When WMoSe₄ (Amm2, orthorhombic) is calculated with mBEEF (remark: doubtful: it includes the strain energy of another functional's geometry), the energy relative to the P-6m2 order with 0% unlike pairs is -2.018 meV/atom.